DFT results

According to DFT (r2SCAN), Sr$_{2}$Ag$_{2}$AsP (P$\bar{6}$m2) has a bulk modulus of 58 GPa.
According to r²SCAN+rVV10, the 121Sb Mössbauer spectrum of Tl$_{3}$NpSb$_{2}$Se$_{6}$ (C2/m) has an isomer shift against InSb (Sb) of -7.85 mm/s, a quadrupole coupling (Sb) of 1.24 mm/s and a field gradient Vzz (Sb) of -2.82 ×10²¹ V/m².
According to DFT (r2SCAN), LaMnRuGe$_{2}$ (I$\bar{4}$m2) has a resistivity times mean free path along worst axis of 27.5 ×10⁻¹⁶ Ω m² and a spin polarisation of current of 39 %.
According to r²SCAN+U, CrZrVO6 (P42nm) has an electrons per atom (filled shells, Cr 3d) of 4.0, a band centre from the valence band top (filled shells, Cr 3d) of -2.43 eV, an electrons per atom (filled shells, Zr 4d) of 1.7, a band centre from the valence band top (filled shells, Zr 4d) of -4.18 eV, an electrons per atom (filled shells, V 3d) of 2.8 and a band centre from the valence band top (filled shells, V 3d) of -4.48 eV.
At the DFT (r2SCAN) level, Co$_{3}$Al (Cmcm) shows a volume of 11.4 Å³/atom.
According to hybrid DFT (HSE06), C$_{2}$H$_{10}$Cl$_{4}$CuN$_{2}$ (P2$_{1}$/c) has a sizes of the largest moments within atomic spheres (Cu) of 0.65 μB.
According to DFT (r2SCAN), SrMgPt2Sn (I-4m2) has an elastic constant (C11) of 114 GPa, an elastic constant (C12) of 70.1 GPa, an elastic constant (C13) of 79.9 GPa, an elastic constant (C33) of 145 GPa, an elastic constant (C44) of 30.3 GPa and an elastic constant (C66) of 29.2 GPa.
At the DFT (r2SCAN) level, Mg2Pd3Zn6 (P-1) shows a formation energy of -0.40 eV/atom.
At the DFT (r2SCAN) level, BaTe3O7 (P21/c) shows an elastic constant (C44) of 18.0 GPa, an elastic constant (C55) of 19.7 GPa, an elastic constant (C66) of 18.1 GPa, an elastic constant (C15) of -6.9 GPa, an elastic constant (C25) of -4.6 GPa and an elastic constant (C35) of 4.0 GPa.
At the r²SCAN shifted to the HSE06 gap level, RbBe$_{2}$AsH$_{2}$ (Cmcm) shows a refractive index at long wavelengths of 2.10, an electronic permittivity of 4.43, a refractive index at 589 nm of 2.20, a birefringence at long wavelengths of 0.128, a birefringence at 589 nm of 0.161 and a Abbe number of 15.
At the DFT (r2SCAN) level, Nb$_{2}$Pd$_{2}$Pt (Immm) shows a plasma frequency of 5.60 eV, a rms Fermi velocity of 5.39 ×10⁵ m/s, a resistivity times mean free path of 8.90 ×10⁻¹⁶ Ω m², a lowest plasma frequency of 3.64 eV, a highest plasma frequency of 6.97 eV and a resistivity times mean free path along best axis of 6.16 ×10⁻¹⁶ Ω m².
At the DFT (r2SCAN) level, LaCuAl (C2/m) shows a width of hyperbolic range of 0.00 eV and a mean interband ε2 from 800 to 2500 nm of 35.
According to DFT (r2SCAN), Sc3Pd (Immm) has a volume of 21.1 Å³/atom.
According to r²SCAN+rVV10, C$_{7}$H$_{16}$N$_{2}$O$_{4}$ (P2$_{1}$) has an electrons per atom (filled shells, N 2p) of 3.9 and a band centre from the valence band top (filled shells, N 2p) of -6.83 eV.
At the DFT (r2SCAN) level, ErB2C2 (P4/mbm, No. 127) shows an interband ε2 (3 eV) of 4.3 and an interband ε2 (5 eV) of 4.7.
At the DFT (r2SCAN) level, KMgNiIO$_{6}$ (P312) shows an electron effective mass of 0.76 m_e.
At the DFT (r2SCAN) level, La$_{2}$NiRhZn$_{4}$ (Amm2) shows a mean Bader basin volume (La) of 22.2 Å³, a mean Bader basin volume (Ni) of 16.1 Å³, a mean Bader basin volume (Rh) of 21.0 Å³ and a mean Bader basin volume (Zn) of 17.7 Å³.
According to DFT (r2SCAN), Sr$_{2}$PdGaN (P2$_{1}$/m) has a mean Bader charge (Sr) of 1.40 e, a mean Bader charge (Pd) of -1.33 e, a mean Bader charge (Ga) of 0.35 e and a mean Bader charge (N) of -1.80 e.
According to DFT (r2SCAN), Mg$_{2}$AgGa$_{9}$ (P4/mmm) has a theoretical band gap of 0.00 eV.
According to r²SCAN+U, lithium cadmium manganese fluoride (Li2CdMnF6) (R3, No. 146) has a magnetic moment of 0.50 μB/atom.
According to DFT (r2SCAN), ZrCu$_{3}$Zn (P2$_{1}$/m) has a permittivity at 633 nm (ε1) of -5.4 and a permittivity at 633 nm (ε2) of 18.
At the r²SCAN+U level, ilmenite nickel titanium trioxide (R$\bar{3}$) shows a mean spins with what they induce (Ni) of 2 μB.
At the DFT (r2SCAN) level, Sr2AlNbO6 (Fm-3m) shows a volume of 11.8 Å³/atom.
According to r²SCAN+rVV10, Rb$_{2}$Sb$_{4}$S$_{7}$ (P2$_{1}$/c) has a theoretical least direct gap slope with log volume of -0.39 eV and a hydrostatic bulk modulus of 21.1 GPa.